Formula	Space group	System	Method	Result
SbAs3O6	P2_12_12_1	-	r²SCAN+rVV10	Debye sound velocity 2.21 km s⁻¹; maximum sound velocity over all directions 5.06 km s⁻¹; lowest elastic wave velocity along any direction 1.58 km s⁻¹; longitudinal acoustic impedance of the polycrystalline aggregate 16.4 MRayl; Cahill minimum thermal conductivity κ_min at 300 K 0.66 W/mK
AgHgVO4	Pnma	-	r²SCAN	calculated Eg 1.98 eV
Sr2PtHfO6	P2_1/c	without spin polarization	r²SCAN	enthalpy of formation -2.72 eV/atom
Ba2ThZrO6	P21/c	-	HSE	calculated Eg 5.44 eV
NbF4	I4/mmm	-	HSE	calculated Eg 2.47 eV
Ti3TaNi12	P-6m2	-	r²SCAN	enthalpy of formation -0.42 eV/atom
ZnV2O6	Pbcn	-	r²SCAN	magnetization M 0.00 μ_B/atom
Co6Pt2Si	Cmcm	(001) surface	r²SCAN	γ_surf 1.81 J m⁻²
BeZrTa2N4	P2/m	-	r²SCAN	magnetization M 0.00 μ_B/atom
TlAl15Sn8O32	P1	-	r²SCANh	enthalpy of formation -2.56 eV/atom
CaNi14FeO16	Cmmm	-	r²SCAN+U	D_calc 6.44 g cm⁻³; formation energy ΔEcp relative to the most competing phases 29 meV/atom
CoMn3MoN5	P6_3mc	-	r²SCAN	atomic volume 9.2 Å³/atom